1. ordered SnS0.2Se0.6Te0.2 (space group I4mm), uniaxial strain ∥ [001]: +1%: SOGGA11 volume 26 Å³ per atom
2. Y3CuO6 (space group P-1): PBEsol (remark: without LO-TO splitting) highest zone-center phonon 632 cm⁻¹
3. ZrNbSnS6 (space group P3m1): r2SCAN+rVV10 formation energy -1.2 eV per atom
4. SrHOCl (space group P6_3mc): r2SCAN volume 19 Å³ per atom
5. HfTiFe3As2 (space group R3m): r2SCAN onset of strong absorption (10 per μm) 1.268 eV, reflectance at 589 nm 54.74 %, refractive index at 193 nm 2.086
6. beta-TiCu3: MACE-MPA-0 (machine-learned potential) volume 13 Å³ per atom
7. Pb5MgSe3Te3 (space group P3m1), biaxially strained by -4.5% in the (11-20) plane, cell otherwise fixed: PBEsol (remark: doubtful: two programs disagree under PBEsol) energy relative to the unstrained cell 50.13 meV/atom
8. Na2Cr2O7 (space group C2/m): SevenNet-0 (machine-learned potential) lowest optical phonon at the zone centre (negative if imaginary) 68.05 cm⁻¹
9. Ba3Ga4Ge2 (space group C2/m), -1.5% isotropic strain within the (001) plane: r2SCAN volume 27 Å³ per atom
10. ScSeCl7 (space group P1): r2SCAN+D3(BJ) volume 28 Å³ per atom
11. Pb3Sn3Se4Te2 (space group C2/m), under +6.75% shear between [010] and [001]: HSE06 theoretical band gap 0.0 eV
12. SrCu2O3 (space group Cmmm), +3.6% shear strain between [001] and [010]: PBEsol density of states within about 0.2 eV of the Fermi level 0.312 states/eV per atom, energy relative to the unstrained cell 0.993 meV/atom, shear stress 0.674 GPa
13. BaSrLaTaO6 (space group Cm), uniaxial strain ∥ [001]: +1.5%: HSE06 electron effective mass 0.81 electron masses
14. KHCl2 (space group R-3m): TM theoretical smallest direct gap 5.509 eV
15. zinc selenate (ZnSeO4) (space group I4_1/a), uniaxial strain ∥ [100]: +1.5%: r2SCAN+D3(BJ) density 5.095 g/cm³, mean distance to the nearest neighbour 1.719 Å, shortest distance from Zn to its first shell of neighbours 2.008 Å, longest distance from Zn to its first shell of neighbours 2.021 Å
16. TiPt3Ag2 (space group Cmmm): EAM (force field) (remark: doubtful: it relaxed to a cell whose proportions differ from the given one's by over 8%) volume 16 Å³ per atom
17. ordered Zr0.5Ti0.5Se2 (space group P2/m): optPBE-vdW density of states within about 0.2 eV of the Fermi level 0.177 states/eV per atom
18. ordered Ba0.25Ca0.75O (space group Cmmm), at 1.5 GPa: LDA theoretical smallest direct gap 2.478 eV
19. Rb2InBiI6 (space group Fm-3m): M06-2X onset of strong absorption (10 per μm) 3.098 eV, reflectance at 589 nm 17.41 %, refractive index at 589 nm 2.432, extinction coefficient at 589 nm 0.000, refractive index at 193 nm 1.262, extinction coefficient at 193 nm 1.085
20. Co5CuTi6 (space group Cmmm): BLYP magnetic moment 0.2 μB per atom
21. Y2Pd3ZnSi4 (space group P-4m2), -2% isotropic strain within the (001) plane: r2SCAN (remark: doubtful) energy relative to the unstrained cell 2.181 meV/atom
22. ordered Zr2Al0.5In0.5 (space group Cm): r2SCAN volume 21 Å³ per atom
23. ZrCuAl (space group P-62m): HSE06 bulk modulus 127 GPa
24. LaHfSbO6 (space group P312): r2SCAN elastic constant C33 155.2 GPa, elastic constant C44 58.61 GPa, Poisson's ratio (Hill average) 0.319, longitudinal speed of sound in a polycrystal 5.639 km/s, transverse speed of sound in a polycrystal 2.905 km/s, elastic Debye temperature 398.6 K